Calculated properties

## tantalum pentoxide (I4/m, No. 87)
DFT-r2SCAN results
calculated bandgap energy: 3.82 eV
experiment: Ta2O5 (phase not stated): band gap = 4.1 eV (approximate value)

## ZnAl$_{2}$SiAs$_{4}$ (I-42m, No. 121)
DFT-HSE06 results
calculated bandgap energy: 1.95 eV

## Lu$_{17}$Al$_{15}$O$_{48}$ (R-3, No. 148)
DFT-HSE06 results
calculated bandgap energy: 6.03 eV

## Te$_{2}$Se (P-3m1, No. 164)
DFT-HSE06 results
calculated bandgap energy: 0.00 eV

## trigonal TiBaN2 (P3121, #152)
DFT-r2SCAN results
calculated bandgap energy: 1.89 eV

## La4IrCd6Sn6 (Im-3m)
DFT-r2SCAN results
calculated bandgap energy: 0.00 eV

## CsBa$_{6}$Ti$_{3}$Ru$_{2}$O$_{18}$ (P-3m1, No. 164)
DFT-HSE06 results
calculated bandgap energy: 0.00 eV

## Ba$_{2}$SrMgTa$_{2}$O$_{9}$ (P6$_{3}$/mmc, No. 194)
DFT-HSE06 results
calculated bandgap energy: 5.01 eV

## Li$_{2}$MgNi$_{3}$O$_{8}$ (P4$_{3}$32, No. 212)
DFT-HSE06 results
calculated bandgap energy: 3.09 eV

## AuScS$_{2}$ (R-3m, No. 166)
DFT-HSE06 results
calculated bandgap energy: 2.15 eV

## Y8O10(O2)F2 (C2/m)
DFT-HSE06 results
calculated bandgap energy: 5.78 eV

## potassium sulfide (Pnma, No. 62)
DFT-HSE06 results
calculated bandgap energy: 3.44 eV

## Li$_{3}$MgZnAl$_{7}$Sb$_{4}$Te$_{8}$ (P1, No. 1)
DFT-HSE06 results
calculated bandgap energy: 2.00 eV

## Li2MgHfO4 (I-4m2)
DFT-r2SCAN results
calculated bandgap energy: 4.19 eV

## Lu3TaO7 (P-1)
DFT-HSE06 results
calculated bandgap energy: 4.86 eV

## Ca$_{2}$HfO$_{4}$ (Pmc2$_{1}$, No. 26)
DFT-r2SCAN results
calculated bandgap energy: 5.01 eV

## CrZr$_{6}$Cl$_{12}$ (R-3, No. 148)
DFT-HSE06 results
calculated bandgap energy: 1.88 eV

## In$_{2}$P$_{2}$Se$_{3}$S$_{5}$ (P2$_{1}$, No. 4), start: r²SCAN
GW (G0W0@r²SCAN) results
calculated bandgap energy: 3.39 eV

## ScRhMo2O8 (Immm)
r²SCAN+U results
calculated bandgap energy: 0.68 eV

## FeCo$_{3}$Al$_{2}$ (P4/mmm, No. 123)
DFT-r2SCAN results
calculated bandgap energy: 0.00 eV

## AuSc$_{15}$O$_{16}$(SeO$_{3}$)$_{8}$ (P1, No. 1)
DFT-HSE06 results
calculated bandgap energy: 3.82 eV

## KMg$_{2}$ScO$_{4}$ (P2/m, No. 10)
r²SCAN+rVV10 results
calculated bandgap energy: 4.62 eV

## Cs$_{3}$Ca$_{2}$F$_{7}$ (P4/mmm, No. 123)
DFT-HSE06 results
calculated bandgap energy: 8.40 eV

## La$_{3}$Mg$_{4}$Cd$_{4}$Hf$_{2}$Ta$_{3}$O$_{24}$ (P1, No. 1)
HSEsol results
calculated bandgap energy: 4.76 eV

## Na$_{2}$IrN (Immm, No. 71)
DFT-HSE06 results
calculated bandgap energy: 0.00 eV

## CuGa$_{2}$O$_{3}$(OH) (P1, No. 1)
DFT-HSE06 results
calculated bandgap energy: 1.74 eV

## Ba$_{2}$GaTaO$_{6}$ (Fm-3m, No. 225)
DD-r²SCANH with spin-orbit coupling results
calculated bandgap energy: 6.28 eV

## Cd$_{2}$TaNbO$_{7}$ (Imma, No. 74)
DFT-HSE06 results
calculated bandgap energy: 3.58 eV

## actinium phosphide (Fm-3m, No. 225)
DFT-HSE06 results
calculated bandgap energy: 0.56 eV

## Sr$_{3}$RhZn$_{2}$ (Pnma, No. 62)
r²SCAN+rVV10 results
calculated bandgap energy: 0.00 eV

## Cs$_{12}$Ag$_{5}$BiCuTa$_{5}$Te$_{20}$Se$_{4}$ (F222, No. 22)
DFT-HSE06 results
calculated bandgap energy: 1.01 eV

## Mg$_{6}$Cd$_{2}$InSe$_{9}$ (P1, No. 1)
HSEsol results
calculated bandgap energy: 1.17 eV